First-principles data

With r2SCAN, we obtain for Ba₂TiVS₆ (space group No. 164) a mean electron mass of 2.70 m_e.
Calculations on C₁₁H₁₀N₂O₅ (space group No. 2) with r²SCAN+rVV10 yield a mean electron mass of 5.20 m_e.
Calculations on C6H9ClN2 (space group P-1) with r²SCAN+rVV10 yield a mean electron mass of 2.00 m_e.
With r2SCAN, we obtain for Ba4Ti11O26 (space group P1) a mean electron mass of 11.00 m_e.
With r²SCAN+U, we obtain for CoPdPt2O6 (space group Cmmm) a mean electron mass of 2.40 m_e.
Calculations on AgSn(SO4)2 (space group R-3) with r2SCAN yield a mean electron mass of 1.40 m_e.
Calculations on KFe(SeO₄)₂ (space group No. 12) with r²SCAN+U yield a mean electron mass of 9.20 m_e.
Calculations on C6H5Br3Se (space group C2/c) with r²SCAN+rVV10 yield a mean electron mass of 0.64 m_e.
Calculations on Cs4V2O7 (space group C2/m) with r2SCAN yield a mean electron mass of 6.70 m_e.
With r²SCAN+rVV10, we obtain for Tl₅InCl₆ (space group No. 12) a mean electron mass of 0.34 m_e.
With r2SCAN, we obtain for NaLi₃(NH₂)₄ (space group No. 82) a mean electron mass of 0.56 m_e.
Calculations on C₁₂H₁₆N₆O₆ (space group No. 14) with r²SCAN+rVV10 yield a mean electron mass of 2.90 m_e.
Calculations on Ag₅PtCl₁₂ (space group No. 2) with r²SCAN+rVV10 yield a mean electron mass of 5.40 m_e.
With r2SCAN, we obtain for Rb₂Li₁₄Sn₃O₁₄ (space group No. 71) a mean electron mass of 0.54 m_e.
With r²SCAN+U, we obtain for Na₂Cr(CO₃)(PO₄) (space group No. 11) a mean electron mass of 5.80 m_e.
With r2SCAN, we obtain for Cu₂MgTiS₄ (space group No. 121) a mean electron mass of 1.00 m_e.
With r2SCAN, we obtain for LiCe₂AgO₂Te₂ (space group No. 115) a mean electron mass of 2.80 m_e.
With r2SCAN, we obtain for Sr₂CmO₄ (space group No. 55) a mean electron mass of 3.40 m_e.
With r2SCAN, we obtain for InCr5Se8 (space group Cm) a mean electron mass of 1.40 m_e.
With r²SCAN+rVV10, we obtain for C₇H₉NO₂S (space group No. 1) a mean electron mass of 2.70 m_e.
With r²SCAN+rVV10, we obtain for KGeSb (space group No. 160) a mean electron mass of 0.28 m_e.
With r2SCAN, we obtain for LaBTeO₅ (space group No. 61) a mean electron mass of 2.20 m_e.
With r²SCAN+U, we obtain for NiV₂O₆ (space group No. 162) a mean electron mass of 4.50 m_e.
Calculations on SmDyBr₃ (space group No. 12) with r²SCAN+rVV10 yield a mean electron mass of 1.70 m_e.
With r2SCAN, we obtain for KZnPd₂F₈ (space group No. 2) a mean electron mass of 5.10 m_e.
Calculations on Na₂(HPO₃F)₂·5H₂O (space group No. 15) with r²SCAN+rVV10 yield a mean electron mass of 0.56 m_e.
With r2SCAN, we obtain for InBS₂ (space group No. 166) a mean electron mass of 0.83 m_e.
With r²SCAN+U, we obtain for Rb₂CeMnO₄ (space group No. 10) a mean electron mass of 26.00 m_e.
Calculations on BaCuP (space group No. 198) with r2SCAN yield a mean electron mass of 0.61 m_e.
Calculations on CsPbCoCl₅ (space group No. 15) with r²SCAN+U+rVV10 yield a mean electron mass of 11.00 m_e.
With r2SCAN, we obtain for PtAsP (space group No. 198) a mean electron mass of 0.20 m_e.
With r²SCAN+rVV10, we obtain for Ba₈RhAs₃Cl₄ (space group No. 166) a mean electron mass of 1.20 m_e.